First-principles data

compound; space group; system; theory; remark; result; expt.
orthorhombic ScLaO3; -; uniaxial ε_[010] = +2.4%, ε_⊥ = 0; r²SCAN; -; ε_s 33.3; unstrained ScLaO3 (Pnma): static permittivity 30 (298 K)
InAuNi2; P4/mmm; -; PET-OMat-S (machine-learned potential); without LO-TO splitting; maximum zone-center phonon frequency (no LO-TO splitting) 215 1/cm; -